Simulation summary

| Compound | Theory | ΔV on dopant incorporation [Å3] | Residual ΔE after dopant removal [eV] | Unrecovered volume change after removing the dopant (magnitude) [Å3] |
|---|---|---|---|---|
| Se for Si in plane 1 (site 1, with 4 Si as neighbours) at a contact of amorphous Ti0.50Si0.50 on Si, sample 19 | r²SCAN | 9.05 | 0.00035 | 0.25 |
| P for Si in plane 3 (site 1, with 1 Ge and 3 Si as neighbours) at a contact of amorphous Ti0.33(Si,Ge)0.67 on Si0.5Ge0.5, sample 3 | r²SCAN | -3.08 | 0.00088 | 0.13 |
| aluminum dopant occupying germanium site 4 in atomic plane 1, surrounded by 3 Ti, 2 Ge and 1 Si atoms, in sample 9 of the interface between Si$_{0.5}$Ge$_{0.5}$ and amorphous Ti$_{0.50}$(Si,Ge)0.50 | r²SCAN | -1.19 | 0.0022 | 0.19 |
| S dopant occupying Si site 10 in the amorphous Ti$_{0.50}$Si$_{0.50}$ contact film on Si (wide sample 6, neighboring atoms: 5 Ti and 3 Si) | r²SCAN | 4.57 | 0.00076 | 0.10 |
| B for Si in the film (site 2, with 4 Ti and 2 Si as neighbours) at a contact of amorphous Ti0.50Si0.50 on Si, sample 14 | r²SCAN | -5.29 | 7e-05 | 0.24 |
| Ga_Si at the a-Ti$_{0.50}$Si$_{0.50}$/Si contact (plane 3, site 1, 4 Si neighbours, sample 1) | r²SCAN | -0.186 | 0.00052 | 0.059 |
| P_Si at the a-Ti$_{0.33}$Si$_{0.67}$/Si contact (plane 4, site 1, 4 Si neighbours, sample 3) | r²SCAN | -1.77 | 0.00051 | 0.37 |
| wide sample 7 of the contact of amorphous Ti$_{0.50}$(Si,Ge)0.50 on Si$_{0.5}$Ge$_{0.5}$ with Ge replaced by Ga at plane 3, site 5 (2 Ge and 2 Si neighbours) | r²SCAN | -1.27 | 0.00018 | 0.28 |